DFT results

Task: estimate the r²SCAN+rVV10 with HSE06 band edges result for the Mg_Na defect in Na2PbI4 (space group Cmmm) (in the growth regime where the defect forms most readily) (remark: further charges may be stable).
Answer: defect formation energy at the valence band maximum (q = +1) -1.30 eV

Task: estimate the r2SCAN result for the (100) surface of TaVO5 (space group P21/c) (ending in O over V and 2 O, from the bulk band edges).
Answer: VBM depth below vacuum 8.82 eV